Calculated properties

Compound & Space group & Theory & Remark & Result \\
\hline
KCuMnS3 & Cmcm & GGA-PBE & - & atomic volume 20.2 Å^3/atom \\
LiNiO$_{2}$ & P2/c & r²SCAN+U & - & maximum on-site magnetic moment 1.67 Bohr magnetons; magnetic polarization J 0.00 T; ferromagnetic stabilization energy relative to the lowest competing magnetic order -4 meV per magnetic atom \\
B$_{2}$CoTiV & Cmmm & r2SCAN meta-GGA & - & atomic volume 9.9 Å^3/atom \\
F$_{4}$MnPd & P2$_{1}$/c & r²SCAN+U & - & heat of formation -2.19 eV atom⁻¹ \\
F$_{6}$MnSi & P2$_{1}$/c & r²SCAN+U & the magnetic order is undecided & total magnetic moment per atom 0.00 μ_B/atom \\
Li$_{2}$N$_{2}$Ti & P-3m1 & an optimally tuned hybrid & - & calculated bandgap energy 1.75 eV \\
EuO$_{4}$S & P-3m1 & r2SCAN meta-GGA & - & atomic volume 15.0 Å^3/atom \\
FeSn2F6 & P1 & r²SCAN+U & - & ρ 4.63 g/cc; energy relative to competing phases 42 meV per atom \\
Ta5GeC4 & P-6m2 & r2SCAN meta-GGA & - & heat of formation -0.60 eV atom⁻¹ \\
CuHgITe & Pmma & HSE06+D3 & - & calculated direct gap E$_{g}$^dir 2.02 eV; ρ 7.15 g/cc; energy relative to competing phases 38 meV per atom \\
Rb2Fe4O7 & C2/m & r²SCAN+U & - & ρ 4.90 g/cc; energy relative to competing phases 91 meV per atom \\
Mn$_{2}$Sn$_{2}$Sr$_{5}$Te$_{3}$ & I4/mmm & r2SCAN meta-GGA & - & maximum on-site magnetic moment 4.25 Bohr magnetons; magnetic polarization J 0.00 T; ferromagnetic stabilization energy relative to the lowest competing magnetic order -206.4 meV per magnetic atom \\
As$_{2}$Fe$_{6}$Ge & P-62m & GGA-PBE & - & maximum on-site magnetic moment 2.24 Bohr magnetons; magnetic polarization J 1.17 T; absolute value of the spin polarization at E$_{F}$ 72 %; ferromagnetic stabilization energy relative to the lowest competing magnetic order 71.7 meV per magnetic atom \\
Au$_{5}$CsS$_{4}$ & P2/m & HSEsol & - & calculated direct gap E$_{g}$^dir 2.26 eV; calculated fundamental gap including spin–orbit effects 1.97 eV; ρ 7.77 g/cc; energy relative to competing phases 38 meV per atom \\
BaMg$_{7}$PtSr & P4mm & r2SCAN meta-GGA & - & heat of formation -0.18 eV atom⁻¹ \\
Al$_{3}$GaP$_{4}$ & P2$_{1}$ & r²SCANh & - & calculated direct gap E$_{g}$^dir 2.58 eV; ρ 2.79 g/cc; energy relative to competing phases 9 meV per atom \\